DFT results

At the HSE06-D3(BJ)//r2SCAN+rVV10 level, the reaction Zr* + 4 F* + 3 CF3COOH(g) → Zr vacancy + ZrF(CF3COO)3(g) + 3 HF(g) at a top Zr atom (originally bonded to 6 F) on β-ZrF4(100) (1.54 nm² cell) (remark: r2SCAN+rVV10 missed its lab check on which materials etch) shows an overall energy of reaction per atom etched of 3.74 eV. According to ωB97M-V//r2SCAN+rVV10, the reaction Al* + 3 F* + Ga(NMe2)3(g) → Al vacancy + AlF2(NMe2)(g) + GaF(NMe2)2(g) at a top Al atom (originally bonded to 5 F) on amorphous AlF3 (1.39 nm² cell) (remark: r2SCAN+rVV10 missed its lab check on which materials etch; one site of one small amorphous model) has an overall energy of reaction per atom etched of 4.37 eV. At the ωB97M-V//r2SCAN+rVV10 level, the reaction Al* + 3 F* + SiH4(g) → Al vacancy + AlHF2(g) + SiH3F(g) at a top Al atom (originally bonded to 2 O and 2 F) on amorphous Al2O3 with 7.2 F per nm² (1.11 nm² cell) (remark: r2SCAN+rVV10 missed its lab check on which materials etch; one patch of a glass that a learned potential made; the surface is metastable, as it has a lower form) shows an overall energy of reaction per atom etched of 3.56 eV.